In2Sn2BiSb (P-4m2) by r2SCAN+rVV10+SOC (remark: doubtful: the cell and its end members may not have kept one structure) => energy of mixing ΔE_mix (reference states: InSnBi and InSnSb, both in space group F-43m) -3.299 meV per atom